First-principles data

MgZn4Te5 [R3m], light: 520, lifetime: 1, gap: HSE06, bands: semilocal
functional: AMSET (on r²SCAN's bands)
μ_n in the cell: 550.3 cm2/V·s
hole mobility in the cell: 69.7 cm2/V·s